DFT results

PET-MAD-S 1.6+D3(BJ) (machine-learned potential) predicts that rhombohedral InSbSeTe$_{2}$ in No. 160 has a frequency of the lowest Γ-point optical mode (negative values denote imaginary frequencies) of 37.16 cm⁻¹. PET-OMat-S (machine-learned potential) predicts that a neutral In-site vacancy (next to 3 As and 1 Sb) in trigonal GaIn$_{2}$As$_{2}$Sb in No. 156 (relative to the pure elements, supercell of 24 atoms) has an E$_{form}$ of 2.3 eV.